Calculated properties

Co<sub>2</sub>RuNi<sub>2</sub>Al<sub>5</sub> (space group P4mm, no. 99), -4.5% uniaxial deformation along [001], cell otherwise fixed; GGA-PBEsol; magnetic moment 0.02 μB per atom
TiFe<sub>2</sub>In (space group P4/mmm, no. 123); DFT-LDA; magnetic moment 0.23 μB per atom
Mg<sub>2</sub>Ti<sub>3</sub>GaO<sub>8</sub> (space group R-3m, no. 166); optPBE-vdW; magnetic moment 0.19 μB per atom
MgVN2 (space group P63/mmc), on the lattice of MgMoN2; DFT-LDA; magnetic moment 0.14 μB per atom
MnCo<sub>7</sub> (space group Fm-3m, no. 225), (001) in-plane biaxial strain of +2%; LAK; magnetic moment 1.99 μB per atom
MnRuBr6 (space group C2/m); vdW-DF2; magnetic moment 0.76 μB per atom
alpha-TiCl3 (space group R-3); HSE; magnetic moment 0.25 μB per atom
ZnCo<sub>2</sub>CrO<sub>6</sub> (space group R3, no. 146), lattice fixed to that of ZnMn<sub>2</sub>CrO<sub>6</sub>; TM; magnetic moment 0.20 μB per atom
Pt<sub>6</sub>Mn<sub>5</sub>Cu (space group C2/m, no. 12); HSE (remark: not the ground state); magnetic moment 1.94 μB per atom
IrCoAl2 (space group P4/mmm), +2% biaxial strain in the (001) plane; SCAN; magnetic moment 0.11 μB per atom
MnIrPt<sub>6</sub> (space group I4/mmm, no. 139), (001) plane strained biaxially by +2.4%, remaining dimensions unchanged; HISS; magnetic moment 0.15 μB per atom
Co<sub>6</sub>BSnPb (space group P4<sub>2</sub>/mmc, no. 131); r²SCAN; magnetic moment 0.81 μB per atom
Fe<sub>3</sub>PtPd<sub>4</sub> (space group Pmmm, no. 47); AM05; magnetic moment 1.33 μB per atom
PuSn<sub>3</sub> (space group Pm-3m, no. 221); HISS (remark: not the ground state); magnetic moment 1.37 μB per atom
VAg<sub>5</sub>Zn<sub>4</sub> (space group P4/mmm, no. 123); GGA-PBEsol; magnetic moment 0.04 μB per atom
RbKMoCl<sub>4</sub>Br<sub>2</sub> (space group C2, no. 5), uniaxial [001] strain of -1.2%; HISS; magnetic moment 0.22 μB per atom
Mn<sub>3</sub>B<sub>4</sub> (space group Immm, no. 71), (010) in-plane biaxial strain of +2%; rMS-RPBEl; magnetic moment 0.90 μB per atom
U<sub>3</sub>ReO<sub>12</sub> (space group Im-3m, no. 229); HSE; magnetic moment 0.06 μB per atom
SmIrAl<sub>6</sub> (space group P4/mmm, no. 123); GGA-PBEsol (remark: not the ground state); magnetic moment 0.72 μB per atom
K<sub>2</sub>NiCl<sub>4</sub> (space group I4/mmm, no. 139); MS0 (remark: doubtful: the run may have ended in a false, metastable or unconverged electronic or spin state); magnetic moment 0.07 μB per atom
Cr<sub>6</sub>In<sub>6</sub>P<sub>2</sub>N (space group C2/m, no. 12); GGA-PBEsol; magnetic moment 0.32 μB per atom
Rh<sub>3</sub>Pt<sub>2</sub>Ni (space group P3m1, no. 156); OFR2 (remark: not the ground state); magnetic moment 0.39 μB per atom
YUO4 (space group I41/amd); GGA-PBEsol; magnetic moment 0.17 μB per atom
Ca<sub>2</sub>IrAlO<sub>6</sub> (space group C2/m, no. 12), lattice fixed to that of Ca<sub>2</sub>IrGaO<sub>6</sub>; DFT-LDA; magnetic moment 0.00 μB per atom